When RaTeI (P4bm, no. 100) is calculated with r²SCAN+rVV10, the magnetic moment per atom is 0.00 μ_B/atom.
We ran DFT (r2SCAN) on Sr3InAs3 (Cm, no. 8) and found that its magnetic moment per atom is 0.00 μ_B/atom.